Computed values

## β-SiC, Au interstitial defect, charge +1, defect conc. 1E20 cm-3, w/o free-carrier scattering
HSE06 (partly with r2SCAN force constants) + T-matrix and Boltzmann transport results
remark: the same calculation in r2SCAN missed its lab check on dopants that give free carriers; the defect's scattering is probably a little low; from a small supercell, whose images affect the defect strongly
phononic thermal conductivity k_ph at 200 K: 151 W m⁻¹ K⁻¹
phononic thermal conductivity k_ph at 400 K: 116 W m⁻¹ K⁻¹
phononic thermal conductivity k_ph at 600 K: 93.2 W m⁻¹ K⁻¹